{"formula": "PbGe2O6", "sg": "P-31m", "xc": "DFT (r2SCAN)", "bulk modulus [GPa]": 189}